First-principles data

Task: estimate the PBEsol, quasi-harmonic to first order result for G-phase Sc₆Ni₁₆Si₇.
Answer: mean linear thermal expansion at 300 K by PBEsol 10.5 10⁻⁶/K, mean linear thermal expansion from 300 to 1000 K by PBEsol 11.5 10⁻⁶/K, mean Grüneisen parameter at 300 K by PBEsol 1.78 and thermal pressure coefficient at 300 K by PBEsol 5.39 MPa/K

Task: estimate the PBEsol, quasi-harmonic to first order result for Li₂Ag₄O₃ (#12).
Answer: mean linear thermal expansion at 300 K by PBEsol 17.2 10⁻⁶/K, mean linear thermal expansion from 300 to 1000 K by PBEsol 19.0 10⁻⁶/K and mean Grüneisen parameter at 300 K by PBEsol 1.40

Task: estimate the PBEsol, quasi-harmonic to first order result for PbLu₂Se₄ (#36).
Answer: mean linear thermal expansion at 300 K by PBEsol 11.8 10⁻⁶/K, mean linear thermal expansion from 300 to 1000 K by PBEsol 12.0 10⁻⁶/K, mean Grüneisen parameter at 300 K by PBEsol 1.23 and thermal pressure coefficient at 300 K by PBEsol 1.91 MPa/K

Q: What does PBEsol, quasi-harmonic to first order give for ThUPdPt5 (P4/mmm)?
A: The mean linear thermal expansion at 300 K by PBEsol is 9.5 10⁻⁶/K, the mean linear thermal expansion from 300 to 1000 K by PBEsol is 9.7 10⁻⁶/K, the mean Grüneisen parameter at 300 K by PBEsol is 2.41 and the thermal pressure coefficient at 300 K by PBEsol is 5.66 MPa/K.

Task: estimate the PBEsol, quasi-harmonic to first order result for YPdPb (#189).
Answer: mean linear thermal expansion at 300 K by PBEsol 13.5 10⁻⁶/K, mean linear thermal expansion from 300 to 1000 K by PBEsol 14.0 10⁻⁶/K, mean Grüneisen parameter at 300 K by PBEsol 2.02, thermal pressure coefficient at 300 K by PBEsol 3.74 MPa/K, thermal expansion along a at 300 K by PBEsol 17.0 10⁻⁶/K and thermal expansion along b at 300 K by PBEsol 17.0 10⁻⁶/K

Task: estimate the PBEsol, quasi-harmonic to first order result for Cu₂B₂SeS₃ (#5).
Answer: mean linear thermal expansion at 300 K by PBEsol 7.8 10⁻⁶/K, mean linear thermal expansion from 300 to 1000 K by PBEsol 9.3 10⁻⁶/K and mean Grüneisen parameter at 300 K by PBEsol 1.21

Task: estimate the PBEsol, quasi-harmonic to first order result for Th₂Ir₂In (#127).
Answer: mean linear thermal expansion at 300 K by PBEsol 9.9 10⁻⁶/K, mean linear thermal expansion from 300 to 1000 K by PBEsol 10.2 10⁻⁶/K, mean Grüneisen parameter at 300 K by PBEsol 2.19 and thermal pressure coefficient at 300 K by PBEsol 4.04 MPa/K

Task: estimate the PBEsol, quasi-harmonic to first order result for NaScO₂ (#227).
Answer: mean linear thermal expansion at 300 K by PBEsol 13.5 10⁻⁶/K, mean linear thermal expansion from 300 to 1000 K by PBEsol 15.3 10⁻⁶/K, mean Grüneisen parameter at 300 K by PBEsol 1.63 and thermal pressure coefficient at 300 K by PBEsol 4.76 MPa/K

Task: estimate the PBEsol, quasi-harmonic to first order result for RbBiMgPdO₆ (#149).
Answer: mean linear thermal expansion at 300 K by PBEsol 16.2 10⁻⁶/K, mean Grüneisen parameter at 300 K by PBEsol 0.93, thermal pressure coefficient at 300 K by PBEsol 1.75 MPa/K, thermal expansion along a at 300 K by PBEsol 7.7 10⁻⁶/K, thermal expansion along b at 300 K by PBEsol 7.7 10⁻⁶/K and thermal expansion along c at 300 K by PBEsol 33.0 10⁻⁶/K

Task: estimate the PBEsol, quasi-harmonic to first order result for Tl₂YCuTe₃ (#194).
Answer: mean linear thermal expansion at 300 K by PBEsol 17.4 10⁻⁶/K, mean linear thermal expansion from 300 to 1000 K by PBEsol 17.6 10⁻⁶/K, mean Grüneisen parameter at 300 K by PBEsol 1.46 and thermal pressure coefficient at 300 K by PBEsol 1.97 MPa/K

Q: What does PBEsol, quasi-harmonic to first order give for CuPS₃ (#20)?
A: The mean linear thermal expansion at 300 K by PBEsol is 11.8 10⁻⁶/K, the mean linear thermal expansion from 300 to 1000 K by PBEsol is 12.9 10⁻⁶/K, the mean Grüneisen parameter at 300 K by PBEsol is 0.74 and the thermal pressure coefficient at 300 K by PBEsol is 1.38 MPa/K.

Task: estimate the PBEsol, quasi-harmonic to first order result for ScNiB₄ (#65).
Answer: mean linear thermal expansion at 300 K by PBEsol 7.4 10⁻⁶/K, mean linear thermal expansion from 300 to 1000 K by PBEsol 9.6 10⁻⁶/K, mean Grüneisen parameter at 300 K by PBEsol 1.51 and thermal pressure coefficient at 300 K by PBEsol 4.77 MPa/K

Q: What does PBEsol, quasi-harmonic to first order give for Ca₃WO₆ (#148)?
A: The mean linear thermal expansion at 300 K by PBEsol is 8.6 10⁻⁶/K, the mean linear thermal expansion from 300 to 1000 K by PBEsol is 10.1 10⁻⁶/K and the mean Grüneisen parameter at 300 K by PBEsol is 1.23.

Q: What does PBEsol, quasi-harmonic to first order give for Y3Sc2Al5B20 (Cmmm)?
A: The mean linear thermal expansion at 300 K by PBEsol is 7.3 10⁻⁶/K, the mean linear thermal expansion from 300 to 1000 K by PBEsol is 9.5 10⁻⁶/K, the mean Grüneisen parameter at 300 K by PBEsol is 1.42 and the thermal pressure coefficient at 300 K by PBEsol is 3.87 MPa/K.

Task: estimate the PBEsol, quasi-harmonic to first order result for RbMoRe2As3 (P21/m).
Answer: mean linear thermal expansion at 300 K by PBEsol 18.6 10⁻⁶/K, mean Grüneisen parameter at 300 K by PBEsol 0.65 and thermal pressure coefficient at 300 K by PBEsol 1.06 MPa/K

Task: estimate the PBEsol, quasi-harmonic to first order result for Ba₂CoNbO₆ (#225).
Answer: mean linear thermal expansion at 300 K by PBEsol 9.2 10⁻⁶/K, mean linear thermal expansion from 300 to 1000 K by PBEsol 10.7 10⁻⁶/K and mean Grüneisen parameter at 300 K by PBEsol 1.76

Task: estimate the PBEsol, quasi-harmonic to first order result for Li₄ZrTiN₄ (#3).
Answer: mean linear thermal expansion at 300 K by PBEsol 13.2 10⁻⁶/K, mean linear thermal expansion from 300 to 1000 K by PBEsol 15.9 10⁻⁶/K, mean Grüneisen parameter at 300 K by PBEsol 1.43 and thermal pressure coefficient at 300 K by PBEsol 4.40 MPa/K

Q: What does PBEsol, quasi-harmonic to first order give for Li₅Cu₃S₄ (#6)?
A: The mean linear thermal expansion at 300 K by PBEsol is 25.9 10⁻⁶/K, the mean Grüneisen parameter at 300 K by PBEsol is 1.83 and the thermal pressure coefficient at 300 K by PBEsol is 5.01 MPa/K.

Task: estimate the PBEsol, quasi-harmonic to first order result for HfTi₂B₆ (#191).
Answer: mean linear thermal expansion at 300 K by PBEsol 4.9 10⁻⁶/K, mean linear thermal expansion from 300 to 1000 K by PBEsol 6.8 10⁻⁶/K and mean Grüneisen parameter at 300 K by PBEsol 1.32

Q: What does PBEsol, quasi-harmonic to first order give for ThPtGe (#186)?
A: The mean linear thermal expansion at 300 K by PBEsol is 9.0 10⁻⁶/K, the mean linear thermal expansion from 300 to 1000 K by PBEsol is 9.4 10⁻⁶/K, the mean Grüneisen parameter at 300 K by PBEsol is 1.86 and the thermal pressure coefficient at 300 K by PBEsol is 3.54 MPa/K.

Task: estimate the PBEsol, quasi-harmonic to first order result for matlockite-type BaIF (#129).
Answer: mean linear thermal expansion at 300 K by PBEsol 26.3 10⁻⁶/K, mean Grüneisen parameter at 300 K by PBEsol 1.65 and thermal pressure coefficient at 300 K by PBEsol 2.36 MPa/K

Q: What does PBEsol, quasi-harmonic to first order give for NaHg₂O₂I (#180)?
A: The mean linear thermal expansion at 300 K by PBEsol is 22.0 10⁻⁶/K and the mean Grüneisen parameter at 300 K by PBEsol is 1.24.

Task: estimate the PBEsol, quasi-harmonic to first order result for SrSnSiO₅ (#15).
Answer: mean linear thermal expansion at 300 K by PBEsol 4.8 10⁻⁶/K, mean linear thermal expansion from 300 to 1000 K by PBEsol 6.2 10⁻⁶/K and mean Grüneisen parameter at 300 K by PBEsol 0.70

Q: What does PBEsol, quasi-harmonic to first order give for half-Heusler LiMgP (#216)?
A: The mean linear thermal expansion at 300 K by PBEsol is 14.9 10⁻⁶/K, the mean linear thermal expansion from 300 to 1000 K by PBEsol is 16.6 10⁻⁶/K, the mean Grüneisen parameter at 300 K by PBEsol is 1.20 and the thermal pressure coefficient at 300 K by PBEsol is 2.39 MPa/K.